Calculated properties

[r²SCAN+D3(BJ)-ATM] two-layer pseudowollastonite (CaSiO3) [C2/c]: computed lowest direct band-gap energy E_dir = 5.494 eV
[DD-RSH-CAM] Zr3SSe5 [P3m1], at 2 GPa: computed lowest direct band-gap energy E_dir = 1.474 eV
[HISS+SOC] pyrite-type PtP2 [#205]: computed lowest direct band-gap energy E_dir = 2.629 eV
[GW (G0W0@HSE06)] rhombohedral CsZn2BO3Cl2 [#155], -1.5% biaxial strain parallel to (0001): computed lowest direct band-gap energy E_dir = 7.432 eV